Simulation summary

- Co(CH2CHCH2)(CO)3(ads) → Co(CH2CHCH)(CO)3(ads) + H(ads) on CoSi2(111) (Si termination, Co precoverage 6.1 nm⁻²), 1.49 nm² cell: harmonic transition-state theory on optB88-vdW//rev-vdW-DF2 (remark: the same calculation in rev-vdW-DF2 missed its lab check on clean surfaces' barriers; may be too fast, as any rise to the separated fragments isn't counted; further bonds break past the saddle) reactive sticking coefficient at 300 °C (log10) 0.0
- gaseous Ir(SiH3), name: (silyl)iridium: binary-encounter-Bethe (BEB) theory on Hartree-Fock orbitals with an ωB97M-V threshold (remark: not checked against measurements) k_ion (Maxwellian electrons, k_BT = 2 eV) 6.6e-16 m³/s, k_ion (Maxwellian electrons, k_BT = 3 eV) 4.4e-15 m³/s, k_ion (Maxwellian electrons, k_BT = 5 eV) 2.4e-14 m³/s
- non-polar orthorhombic HfO2 (space group Pbcn) doped with 6.25 cat.% Y and charge-balanced by oxygen vacancies on 1.56% of oxygen sites, clamped to the polar phase's (001) plane at -2% biaxial strain, in its own lowest orientation, one quasi-random Hf30Y2O63 cell: r²SCAN+rVV10 mean Y charge state from Bader partitioning, positive for electron loss 2.25 e, mean Hf charge state from Bader partitioning, positive for electron loss 2.73 e, mean O charge state from Bader partitioning, positive for electron loss -1.37 e
- bare NiAl(110), Cl atom (bonded to W) of intact adsorbed WOCl4, coverage 1.08 per nm²: PBEsol ΔSCF on r²SCAN+rVV10 geometries (remark: its lab check passed, but had no case like this; partly dissociated, with a bond stretched by over 18%; a charge-transfer final state, so the main line may lie higher) E_B(Cl 2p3/2) (E_F = 0, calibrated to one experimental line) 197.95 eV
- sulfur diffusion from below toward the Nb(110) surface, 1.6 S atoms/nm², from its most stable site 2.15 to 4.3 Å deep to that up to 2.15 Å deep: BEEF-vdW on rescaled rev-vdW-DF2 geometries (remark: not checked against measurements) effective barrier for the overall process, ZPE not included 1.60 eV
- (101) face of α-cristobalite SiO2 carrying 4.9 Si-CH3 per nm², etch step (*O)3Si(CH3) + HF(g) + NH3(g) → (*O)2SiF(CH3) + *OH + NH3(g) (HF breaking the Si-O back bond, with NH3 as the proton's relay), 1.63 nm² cell: transition-state theory on HSE06-D3(BJ)//r²SCAN+rVV10 with a ωB97M-V cluster correction (remark: r2SCAN+rVV10 missed its lab check on barriers; the saddle may be that of another motion; this method's largest rise lies between other states) decadic logarithm of the barrier-crossing rate constant in s⁻¹ from the adsorbed state at 25 °C -9.5, decadic logarithm of the barrier-crossing rate constant in s⁻¹ from the adsorbed state at 250 °C -0.8, decadic logarithm of the barrier-crossing rate constant in s⁻¹ from the adsorbed state at 600 °C 3.8
- amorphous phase of In-Ga-Zn-O with 1:3:6 cation stoichiometry, O atom (of a hydroxyl; neighbours Zn at 1.94 Å (which has 4 O), Zn at 1.99 Å (5 O), Zn at 2.07 Å (5 O); H at 0.991 Å; 0.99 Å from the defect) at interstitial H (charge +1; as a hydroxyl; nearest metals Zn at 2.3 Å, Zn at 2.4 Å, Zn at 2.5 Å, Ga at 2.8 Å and Zn at 2.8 Å): r2SCAN (remark: such values missed their lab check; a learned potential made the glass) oxygen-17 quadrupolar coupling C_Q -4.63 MHz, electric-field-gradient (EFG) asymmetry η 0.32
- rutile germanium dioxide (space group P4_2/mnm), hydrogen-arsenic pair (H(i)–As(Ge)), charge +1, spin 1/2, about C1 symmetry, nucleus: O with 2 Ge at 1.87 to 1.92 Å and 1 As at 1.95 Å, 1.95 Å from the atom with the most spin: HSE06 (remark: this charge is never the stable one) spin-up minus spin-down p occupation in the atom's PAW sphere 0.098 electrons
- an O dangling bond (backed by one Si) with Cl in place of the O near the interface of SiO2 on Si(110), 5.8 Å into the amorphous SiO2 from interface 1: HISS (remark: one site in one model; shallow levels aren't counted) most stable charge state over the full Si bandgap 0.00 e
- hafnon (hafnium silicate), titanium substitutional on hafnium, net spin 1 μB at charge -1 and 2 μB at charge -2: HISS (remark: this method missed its lab check) ε(−2/−1) − E_v 6.88 eV, E_c − ε(−2/−1) 1.32 eV
- the aqueous cleavage of the In-Sb bond of In(OH)2(H2O)-SbH2 (a cluster model of InSb) by HCl, 3 further explicit waters, etchant at 1 mol/L, its parts already together, a path on which the metal first binds the new group: PBE0-D3(BJ)/SMD//B3LYP-D4 (remark: this method missed its lab check; the vibrations don't confirm a saddle; includes the metal's uptake of water; the metal may hold too few waters) G(TS3, In-Sb breaking) − ΣG(isolated reactants) at 25 °C 20.7 kJ/mol
- reaction [Pt(C2H3O2)(H2O)3]⁺ + C2H3O2⁻ ⇌ [Pt(C2H3O2)2(H2O)2] + H2O in water, ligand, in any protonation state: acetate: ωB97M-V/SMD//B3LYP-D4 with 12 explicit outer waters (remark: this method missed its lab check; the method's mean absolute error on like measurements is 2.5 log units) log10 of the stability constant at 25 °C 2.8, standard reaction free energy ΔG° at 25 °C -15.7 kJ/mol